According to HSE, Sr2Zn2BiSbF2 (P4mm) (remark: doubtful: the cell is unstable against strain in DFT) has a compression modulus of 47 GPa. At the LDA level, As₂Ga₄PSb (P4̄m2) shows a compression modulus of 74 GPa. According to PET-OMat-S (machine-learned potential), Mg2Si2P3Sb (C2) has a compression modulus of 62 GPa. According to HSE12s, CO₃Sr (R3m) has a compression modulus of 57 GPa. As measured, CO3Sr (strontianite (aragonite type), Pnma) has a bulk modulus of 59 GPa (single crystal, 298 K, adiabatic, aggregate from single-crystal stiffnesses, Brillouin spectroscopy). At the GGA-PBEsol level, Ge6S3Se2Te (C2/m) shows a compression modulus of 47 GPa. According to GGA-PBEsol, CuSc₂Si₂ (P4/mbm) has a compression modulus of 113 GPa. At the PET-OMat-S (machine-learned potential) level, GaMgPt₂ (P4/mmm) shows a compression modulus of 148 GPa. According to GGA-PBEsol, S₂Se₂SnZn₂ (C2) has a compression modulus of 37 GPa. According to PET-OMat-S (machine-learned potential), Ti6Mn4FeRu (I4/mmm) has a compression modulus of 168 GPa. At the LDA level, AgCdY₂ (Fm3̄m) shows a compression modulus of 76 GPa. According to LDA, AgInCl4 (I-4) has a compression modulus of 18 GPa. According to rVV10, Se₃Ta₄Te₅ (Cm) has a compression modulus of 37 GPa. At the HSE level, Ga₃Ir₂ (P3̄m1) shows a compression modulus of 189 GPa. According to HSE, Rb2CuF5 (P4/mmm) (remark: not the ground state) has a compression modulus of 25 GPa. According to GGA-PBEsol, AlCuPdZr (F4̄3m) has a compression modulus of 154 GPa. At the PET-OMAD-S (machine-learned potential) level, La2PtSi3 (Imm2) shows a compression modulus of 102 GPa. At the vdW-DF2 level, GaMgNi₂ (P4/mmm) shows a compression modulus of 93 GPa. At the PET-OMat-S (machine-learned potential) level, Au₂BaGaZn (I4̄m2) shows a compression modulus of 53 GPa. At the rVV10 level, Br₄CaCl₂Mn (C2) shows a compression modulus of 18 GPa. At the GGA-PBEsol level, Au₂CdGeTe₄ (I4̄2m) shows a compression modulus of 52 GPa. At the GGA-PBEsol level, MgMoPt₆ (P4/mmm) shows a compression modulus of 247 GPa. According to PET-OMAD-S (machine-learned potential), AgAl₃Ti₂ (P3m1) has a compression modulus of 100 GPa. According to PET-MAD-S 1.6 (machine-learned potential), AuCdNaS₂Se₂Si (P1) has a compression modulus of 32 GPa. According to GGA-PBEsol, AuCuAl (Ama2) has a compression modulus of 152 GPa.